LuAcO$_{3}$ (I4/mcm, no. 140) by HSE06 -> magnetic moment 0.00 μB/atom
Ti$_{2}$MnSi$_{6}$ (C222, no. 21) by r2SCAN -> magnetic moment 0.20 μB/atom